Simulation summary

With HSE06, we obtain for the (100) surface of CaRuCoSi2 in I-4m2 (6.0 Å film) a work function of 4.30 eV.
With SG4, we obtain for SrMgCu2 in P63/mmc a density of states within about 0.4 eV of the Fermi level of 0.471 states/eV per atom.